DFT results

| compound | symmetry | case | functional | remark | work function [eV] |
|---|---|---|---|---|---|
| Ru4CoNiAl6(010) | Cmmm | 18.5 Å thick film | r²SCAN | doubtful | 4.82 |
| B3N2As | C2/m | (100) surface, 10.8 Å film | LDA | - | 5.12 |
| MoAl2(010) | Cmmm | 18.2 Å thick film | PBE | - | 4.30 |
| TaRuNiAl(110) | P4mm | 6.4 Å thick film | PBE | - | 4.48 |
| HFeSe2(010) | Pnnm | 5.9 Å thick film | LDA | - | 5.11 |
| CsCl-type RuZr(110) | - | 6.9 Å thick film | PBEsol | - | 4.40 |
| Al2SeS | - | neutral Al vacancy (next to 1 Al and 3 Se) in a sheet, 36-atom cell | PBE | doubtful | 5.63 |
| B2 CoFe(110) | Pm-3m | 4.0 Å thick film | PBEsol | - | 4.86 |
| copper monotelluride | - | P_Te defect in a sheet, with 6.25% phosphorus | LDA | doubtful | 4.56 |
| anti-CdI2-type dititanium oxide(11-20) | - | 4.5 Å thick film | PBE | - | 3.28 |
| MgSc2Ga2(100) | P4/mbm | 7.2 Å thick film | r²SCAN | - | 3.71 |
| TaVC2(10-10) | R-3m | 3.5 Å thick film | PBEsol | - | 4.02 |
| FeCo5(11-20) | P-6m2 | 6.1 Å thick film | PBEsol | - | 4.52 |
| hafnium carbide | - | (001) film, approximately 12 Å thick, with Nb on the outermost Hf sites | LDA | - | 4.01 |
| Pt2SnSi(100) | Pmn2_1 | 3.6 Å thick film | PBEsol | - | 4.35 |
| Ti2SiGe | - | (100) film, ~7 Å thick, indexed on the ordered crystal's axes, outermost Ti replaced by Pt | r²SCAN | - | 5.05 |
| VSSe | P3m1 | sheet, N = 2 layers | LDA | doubtful | 5.08 |
| CrSn2 | - | (0001) film, approximately 7 Å thick, with Mo on the outermost Cr sites | PBEsol | - | 4.37 |
| FeCoSi4(11-20) | R-3m | 5.7 Å thick film | PBEsol | doubtful | 4.89 |
| TiZrPTe2 | - | sheet | PBE | - | 4.96 |
| MgW | Cmmm | (100) surface, 6.7 Å film | LDA | - | 3.30 |
| Cr3S4 | C2/m | (001) surface, 15.5 Å film | PBEsol | not the ground state | 5.03 |
| PtNiSi2(110) | Pmc2_1 | 8.8 Å thick film | PBEsol | - | 4.82 |
| Co2Al3(100) | C2/m | 14.8 Å thick film | PBEsol | doubtful: the cells may differ in a second way, such as a distortion that only some of them made, so their differences needn't come from the stated change | 3.87 |